First-principles data

HfZr2TaN4 (#156), -0.5% isotropic strain within the (0001) plane; PBE; atomic volume: 11.5 Å³ per atom
ordered ZnS0.25Se0.5Te0.25 (#8); LDA; atomic volume: 22.6 Å³ per atom
Ta2V2C3Si (#160); PET-OMAD-S (machine-learned potential); single-crystal elastic constant C11: 361.8 GPa; single-crystal elastic constant C12: 174.1 GPa; single-crystal elastic constant C13: 164.8 GPa; single-crystal elastic constant C33: 398.8 GPa; single-crystal elastic constant C44: -52.48 GPa
Ge (Ia-3), at 4 GPa; PBE; near-Fermi-level density of states (DOS, window half-width ≈ 0.2 eV): 0.194 states/eV per atom
Li2CoMn3O8 (#166); LDA; calculated Eg: 0.00 eV
CoPd3Ni2 (Amm2); r2SCAN; atomic volume: 13.2 Å³ per atom
Hf3CN2 (C2/m), C2/m order with 44% unlike pairs; SCAN (remark: doubtful: it includes the strain energy of another functional's geometry); E_f: -1.74 eV/atom
ordered InP0.5As0.5 (#31), uniaxial [100] strain of -1%; GFN1-xTB (tight binding); strain energy: 0.478 meV per atom; applied uniaxial stress (σ > 0 for tension): -0.542 GPa
α-tungsten; LAK; near-Fermi-level density of states (DOS, window half-width ≈ 0.2 eV): 0.351 states/eV per atom; average Fermi velocity: 8.825 10⁵ m/s
TiAlN2 (P-4m2); PBEsol; atomic volume: 11.3 Å³ per atom
ordered Hf0.5Zr0.5O2 (#7); PBEsol; atomic volume: 11.1 Å³ per atom
In4Al2P3Sb3 (#156), uniaxial [0001] strain of +1.5%; PBEsol; mean strain normal to the load axis: -0.335 %
TiAl3O6 (#146); MACE-MPA-0 (machine-learned potential) (remark: without LO-TO splitting); highest-frequency Γ mode without LO–TO splitting: 688 cm^-1
BiSbTe3 (#160), uniaxial [1-100] strain of +1.5%; PBE+D3; strain energy: 1.131 meV per atom; applied uniaxial stress (σ > 0 for tension): 0.779 GPa
LiScAlNbO6 (#6); r2SCAN (remark: doubtful); hole effective mass (harmonic mean over directions): 4.000 m0
berndtite (tin(IV) sulfide) (#164), -3.6% isotropic strain within the (0001) plane; HSE06; calculated direct gap Eg,dir: 2.732 eV; vs experiment: unstrained SnS2 (CdI2 type (C6), P-3m1): smallest direct gap 2.88 eV (direct transition, optical absorption)